Fe3NiB2 (space group Cmcm, No. 63), ε_biax = -1% in the (001) plane | GGA-PBEsol | density of states within about 0.4 eV of the Fermi level: 0.835 states/eV per atom | spin polarisation near the Fermi level: -19.26 % | largest spin moment on one atom: 1.769 μB | energy relative to the unstrained cell: 2.873 meV/atom | mean in-plane stress, positive in tension: -5.136 GPa
Li18Pb5Si3 (space group P3m1, No. 156) | GGA-PBEsol | density of states within about 0.4 eV of the Fermi level: 0.231 states/eV per atom
Pb (space group Fd-3m), at 1.5 GPa | PBE+rVV10L | density of states within about 0.2 eV of the Fermi level: 0.263 states/eV per atom | mean Fermi velocity: 8.546 10⁵ m/s
Pt3Cu (space group Pmmm, No. 47) | WC | density of states within about 0.2 eV of the Fermi level: 1.391 states/eV per atom | mean Fermi velocity: 2.650 10⁵ m/s
Pb4Cd4S7Se (space group Cm, No. 8) | GGA-PBEsol | electron effective mass: 0.70 m_e
Li2TiWO6 (space group R3, No. 146), at 3 gigapascals | GGA-PBEsol | calculated band gap: 3.59 eV
Cs6OI4 (space group R-3c, No. 167) | GGA-PBEsol | calculated band gap: 1.86 eV
W3PtS5Se3 (space group P3m1, No. 156) | GFN1-xTB (tight binding) | volume: 17.3 Å³/atom
PbGeSe3 (space group Cm, No. 8) | PBE0 | calculated smallest direct gap: 0.797 eV
tetragonal potassium niobium oxide, -2.25% uniaxial strain parallel to [110] | HSE | calculated band gap: 2.94 eV
ordered Hf0.25Zr0.75N (space group P4/mmm, No. 123) | RPBE (remark: doubtful: it includes the strain energy of another functional's geometry) | formation energy: -1.76 eV/atom
Si2GeSn (space group P3m1), +1.6% biaxial strain in the (11-20) plane | rSCAN | density of states within about 0.2 eV of the Fermi level: 0.181 states/eV per atom
RbLiSO (space group P3m1) | r²SCAN | hole mass (harmonic mean over directions): 2.794 m_e
tantalum(V) oxide (space group I4/mmm, No. 139) | PBE0@PBE | calculated band gap: 4.12 eV [expt.: Ta2O5 (phase not stated): band gap 4.2 eV (300 K)]
BaAl2B2O7 (space group R32) | r²SCAN | volume: 14.9 Å³/atom
Sc6InN7 (space group R-3m, No. 166), ε_biax = +3% in the (0001) plane | GGA-PBEsol | mean in-plane stress, positive in tension: 12.87 GPa